Simulation summary

orthorhombic ordered Mg₀.₅Zn₀.₅O (#31), ε_biax = +0.8% in the (001) plane / r²SCAN / unit-cell edge length a 3.287 Å / length of lattice vector b 5.524 Å / c lattice constant 5.456 Å / volumetric mass density 4.079 g/cc / average nearest-neighbor distance 1.950 Å / shortest Mg–X distance (X in the first shell) 1.949 Å
SrIrZnGa (R3m) / PBEsol / DOS within ~0.2 eV of E_F 0.573 states/eV per atom / average Fermi velocity 4.324 10⁵ m/s / modulus of rigidity (Hill average) 23.88 GPa / VRH-averaged elastic modulus E 64.29 GPa / stiffness matrix element C11 138.5 GPa / stiffness matrix element C12 83.10 GPa